{"formula": "C13H16O4S2", "sg": "P21", "xc": "r2SCAN+rVV10 shifted to the HSE06 gap", "photon energy at which the direct absorption coefficient reaches 1 μm⁻¹ [eV]": 5.37, "calculated blueshift of the absorption onset from the bandgap [eV]": 0.01, "photon energy at which the direct absorption coefficient reaches 10 μm⁻¹ [eV]": 5.37, "direct optical absorption coefficient α at λ = 589 nm [per μm]": 0.00, "η_max of an ideal 0.5 μm thick solar cell (direct transitions only) [%]": 0.0}
{"formula": "potassium cadmium rhodium oxide K3Cd2RhO6", "sg": "C2/m", "xc": "r²SCAN", "potassium 3p occupation number per atom": 5.9, "DOS-weighted average of E − E_F over occupied K 3p states [eV]": -13.26, "cadmium 4d occupation number per atom": 9.9, "DOS-weighted average of E − E_F over occupied Cd 4d states [eV]": -7.19, "rhodium 4d occupation number per atom": 6.7, "DOS-weighted average of E − E_F over occupied Rh 4d states [eV]": -3.90}